DFT results

When FePtPd2Ni4 (Pmm2) (-0.5% biaxial strain in the (010) plane) is calculated with EAM (force field), the cell volume per atom is 12.4 Å^3/atom.